Task: estimate the DFT-HSE06 result for W replacing Hf near the interface of an amorphous HfO$_2$ layer on amorphous SiO$_2$ (0.3 Å from interface 2 in a-HfO$_2$, coordinated by 7 O) (remark: one site in one model; this method missed its lab check).
Answer: A$_{iso}$(183W) of the atom with the highest spin population, q = 0 -107.9 MHz

Q: What does LAK on r2SCAN geometries give for a Ga atom (bonded to 4 O; 3.46 Å from the defect) at an O vacancy holding two H (charge +2; as one H on metal and a hydroxyl; the missing O was bonded to 2 Ga and 1 Zn; nearest metals Ga at 1.5 Å, Zn at 2.4 Å, Ga at 2.5 Å, Zn at 3.1 Å and Zn at 3.3 Å) in amorphous Ga-Zn mixed oxide with a molar Ga-to-Zn ratio of 1:1 (remark: such values missed their lab check; a learned potential made the glass)?
A: The ⁷¹Ga NMR quadrupolar coupling parameter C_Q is -13.1 MHz.

Q: What does harmonic transition-state theory on rev-vdW-DF2 give for AlCl3(a) → AlCl2(a) + Cl(a) on Al-terminated Al3Ti(110) predosed to a coverage of 6.4 I atoms/nm² (1.4 nm² cell) (remark: this method missed its lab check on clean surfaces' barriers; the layer has a lower arrangement that the search missed; the saddle has no imaginary mode on a rigid slab; getting through the layer probably has a higher barrier; the saddle is mainly another motion than the bond's breaking; may be too fast, as any rise to the separated fragments isn't counted)?
A: The log10 of the reactive sticking probability at 300 °C, assuming no blocking by the layer is -10.3.

Q: What does DFT-PBEsol give for In impurity at the Σ5 (210)[001] symmetric tilt grain boundary in face-centered cubic Ir (areal solute density 1/0.83 nm⁻²) (remark: the same calculation in r2SCAN missed its lab check)?
A: The min E$_{seg}$ vs. substitutional solute in bulk Ir (E$_{seg}$ < 0: segregation favored) is -1.18 eV.

Q: What does DFT-r2SCAN give for an In atom (bonded to 6 O; to 5 O without the defect; 3.21 Å from the defect) at an O vacancy (charge +2; the missing O was bonded to 2 In and 1 Zn; nearest metals Zn at 2.3 Å, In at 2.5 Å, In at 2.9 Å, Zn at 3.2 Å and In at 3.2 Å) in amorphous In-Zn oxide (In:Zn = 5:1) (remark: not checked against measurements; a learned potential made the glass; without the cell's charged background, about 0.2 eV higher per unit of positive charge; with the core hole its sign may differ)?
A: The In 1s binding energy shift in the initial-state approximation, relative to the In mean in the pristine film is 0.35 eV and the ΔE$_B$(In 1s, initial state) with respect to the same site in the defect-free cell is -0.06 eV.

Task: estimate the r2SCAN with HSE06 band edges result for a beryllium-for-tantalum substitution in LiNbO3-type lithium tantalate (growth conditions chosen to minimise the dopant's formation energy, chemical potentials of -4.85 eV (Be) and -8.51 eV (Ta) referenced to the elements) (remark: not checked against measurements).
Answer: formation energy in the +3 charge state with the Fermi level at the valence band maximum 0.67 eV, formation energy in the +2 charge state with the Fermi level at the valence band maximum 1.20 eV, formation energy in the +1 charge state with the Fermi level at the valence band maximum 2.93 eV, formation energy in the 0 charge state with the Fermi level at the valence band maximum 4.88 eV, formation energy in the -3 charge state with the Fermi level at the valence band maximum 10.89 eV and defect formation energy at mid-gap 2.73 eV

Task: estimate the harmonic transition-state theory on RPBE//rev-vdW-DF2 result for SiBrCl$_3$* → SiBrCl$_2$* + Cl* on Si-terminated HfSi(210) (b < c < a).
Answer: log10 of the site-normalized backward rate constant in s⁻¹ at unit coverages, 300 °C -9.4 and log10 of the reaction probability per gas-surface collision at 300 °C -10.2

Q: What does rev-vdW-DF2 give for the reaction Cu(P(CH3)3)Cp(g) + 7/20 H2O(g) → Cu(s) + 19/20 CpH(g) + P(CH3)3(g) + 1/10 CO2(g) + 3/20 CO(g) (remark: this method missed its lab check, putting depositions too far uphill)?
A: The ZPE-uncorrected reaction energy (electronic energies only) is -0.05 eV, the Gibbs free energy change at 200 °C for gaseous reactants and products each at 1 bar is -0.64 eV, the Gibbs free energy change at 300 °C for gaseous reactants and products each at 1 bar is -0.74 eV and the Gibbs free energy change at 400 °C for gaseous reactants and products each at 1 bar is -0.85 eV.